When Fe (Im-3m) is measured, the ordered moment is 2.2 μB (bcc, for Fe, 0 K, neutron diffraction). At the PBE level, bcc iron [Im-3m] shows a density of states within about 0.2 eV of the Fermi level of 0.962 states/eV per atom, a mean Fermi velocity of 3.965 10⁵ m/s, a spin polarisation near the Fermi level of 47.85 % and a largest spin moment on one atom of 2.205 μB.
At the PBEsol level, a (001) thin film of NiPtCo (~13 Å slab cut parallel to {0001} of the hexagonal parent structure, with Au occupying the outermost Pt sites) shows a density of states within about 0.2 eV of the Fermi level of 1.311 states/eV per atom, a spin polarisation near the Fermi level of -72.53 % and a largest spin moment on one atom of 1.846 μB.
At the PBE level, face-centered cubic rhodium(001) surface (5.7 Å thin film) shows a density of states within about 0.2 eV of the Fermi level of 1.594 states/eV per atom.
According to PBE, the (111) surface of AuCu3-type YIn3 [Pm-3m] (10.7 Å film) (remark: doubtful) has a density of states within about 0.2 eV of the Fermi level of 0.525 states/eV per atom.
At the LDA (VWN) level, a free-standing 2D crystal of trigonal iron thiogallate (1-layer) shows a density of states within about 0.2 eV of the Fermi level of 0.654 states/eV per atom, a spin polarisation near the Fermi level of -43.74 % and a largest spin moment on one atom of 3.169 μB.
According to r²SCAN, TiTa2C3(001) surface [I4/mmm] (13.2 Å thin film) has a density of states within about 0.2 eV of the Fermi level of 0.307 states/eV per atom.
At the r²SCAN level, the (11-20) surface of AlCu [P-6m2] (12.4 Å film) shows a density of states within about 0.2 eV of the Fermi level of 0.282 states/eV per atom.
According to r²SCAN, tetragonal zirconium trialuminide(100) surface (6.0 Å thin film) has a density of states within about 0.2 eV of the Fermi level of 0.627 states/eV per atom.
According to r²SCAN, PbSn2Si [P21/m] has a density of states within about 0.2 eV of the Fermi level of 0.070 states/eV per atom.
According to PBE+rVV10L, a free-standing 2D crystal of Fe2PBr [P4mm] (number of layers: 3) has a density of states within about 0.2 eV of the Fermi level of 0.641 states/eV per atom, a spin polarisation near the Fermi level of -15.93 % and a largest spin moment on one atom of 2.316 μB.
According to r²SCAN, ScSrSi4(100) surface [I-4m2] (8.4 Å thin film) (remark: doubtful) has a density of states within about 0.2 eV of the Fermi level of 0.354 states/eV per atom.
At the PBEsol level, CuCo(11-20) surface [P-6m2] (7.4 Å thin film) shows a density of states within about 0.2 eV of the Fermi level of 1.132 states/eV per atom and a largest spin moment on one atom of 1.844 μB.
According to rVV10, NaCl-type indium monotelluride(001) surface (15.7 Å thin film) has a density of states within about 0.2 eV of the Fermi level of 0.518 states/eV per atom.
At the PBEsol level, face-centered cubic iridium(110) surface (8.1 Å thin film) shows a density of states within about 0.2 eV of the Fermi level of 1.159 states/eV per atom.
At the vdW-DF-cx level, Pd3Ir2(001) surface [Immm] (6.8 Å thin film) shows a density of states within about 0.2 eV of the Fermi level of 1.608 states/eV per atom.
According to r2SCAN+SOC, protactinium dicarbide(001) surface [I4/mmm] (15.2 Å thin film) has a density of states within about 0.2 eV of the Fermi level of 0.916 states/eV per atom.
At the PBE level, Ti2CO [R-3m] shows a density of states within about 0.2 eV of the Fermi level of 0.416 states/eV per atom.
At the PBE level, Al2Cu2AgNi(110) surface [P4mm] (4.3 Å thin film) (remark: doubtful) shows a density of states within about 0.2 eV of the Fermi level of 0.485 states/eV per atom.
According to r2SCAN+rVV10, potassium [Im-3m] has a density of states within about 0.2 eV of the Fermi level of 0.701 states/eV per atom and a mean Fermi velocity of 8.993 10⁵ m/s.
At the r²SCAN level, VTa2N3(10-11) surface [P-62m] (7.2 Å thin film) shows a density of states within about 0.2 eV of the Fermi level of 0.422 states/eV per atom.
At the r²SCAN level, beta-strontium disilicide(110) surface [I41/amd] (7.8 Å thin film) shows a density of states within about 0.2 eV of the Fermi level of 0.463 states/eV per atom.
At the rVV10 level, NiRuHf2 [Fm-3m] shows a density of states within about 0.2 eV of the Fermi level of 0.781 states/eV per atom and a mean Fermi velocity of 3.844 10⁵ m/s.
According to PBEsol, SnCoAg2(100) surface [P4/nmm] (6.1 Å thin film) has a density of states within about 0.2 eV of the Fermi level of 0.898 states/eV per atom.
At the PBE level, rock-salt nickel oxide(001) surface (10.2 Å thin film) (remark: doubtful) shows a density of states within about 0.2 eV of the Fermi level of 1.019 states/eV per atom.
At the PBE level, Al2GaCaAs(11-20) surface [P3m1] (6.3 Å thin film) shows a density of states within about 0.2 eV of the Fermi level of 0.411 states/eV per atom.
At the optB88-vdW level, orthorhombic platinum silicide(100) surface (8.4 Å thin film) shows a density of states within about 0.2 eV of the Fermi level of 0.344 states/eV per atom.
According to PBEsol, Pb2W [P6222] has a density of states within about 0.2 eV of the Fermi level of 0.693 states/eV per atom.
According to PBEsol, PdFeMnSi(110) surface [F-43m] (8.2 Å thin film) has a density of states within about 0.2 eV of the Fermi level of 0.722 states/eV per atom, a spin polarisation near the Fermi level of 13.51 % and a largest spin moment on one atom of 3.542 μB.
At the PBEsol level, Ga2TiHfAs2 [C2] shows a density of states within about 0.2 eV of the Fermi level of 0.316 states/eV per atom.
At the PBEsol level, WGeSi(100) surface [P4/nmm] (9.8 Å thin film) shows a density of states within about 0.2 eV of the Fermi level of 0.554 states/eV per atom.
At the r²SCAN level, NbTiC2(110) surface [P4/mmm] (11.0 Å thin film) shows a density of states within about 0.2 eV of the Fermi level of 0.325 states/eV per atom.
At the PBEsol level, the (110) surface of LaAu [Pm-3m] (21.0 Å film) shows a density of states within about 0.2 eV of the Fermi level of 0.919 states/eV per atom.